CsAlO₂ (Fd-3m); an optimally tuned hybrid (PBE-based, with a spin-orbit correction); theoretical Eg^dir − Eg (optimally tuned hybrid): 0.00 eV